| Compound | System | Functional | Remark | Binding energy Eb of the carbon 1s level with respect to the vacuum level of the surface without adsorbates (calibrated to one measured line) [eV] |
|---|---|---|---|---|
| α-cristobalite SiO2(101) with 4.9 single silanols per nm² | C atom (in C5H13OSi; bonded to 3 H and C; one of 2 alike) of the adsorbed product of the step O-SiMe2(NMe2)* + iPrOH → O-SiMe2(OiPr)* + HNMe2 (earlier: SiMe2(NMe2)2 binds at O-H and loses NMe2 as HNMe2), coverage 0.61 per nm² | PBEsol ΔSCF on r2SCAN+rVV10 geometries | its lab check passed, but had no case like this; the product may have lower forms | 290.49 |